Within PBEsol ΔSCF on r²SCAN+rVV10 geometries, a surface Hf atom (bonded to 4 O, and to N of the adsorbate; 1.0 Å below the adsorbate-free surface's top heavy atom) beside reacted SiH(NMe2)3 (split into C4H13N2Si (on Hf and O) and C2H6N (on Hf)) on clean monoclinic HfO₂(001) surface (coverage 0.95 per nm²) (remark: its lab check passed, but had no case like this; the surface is metastable, as it has a lower form; its calibration, in a metal, may not carry over; other products may be lower; less sure for a transition metal in a compound) is found to have a Hf 4f7/2 BE (vs. E_vac of the adsorbate-free surface, one-point calibration to experiment) of 21.54 eV.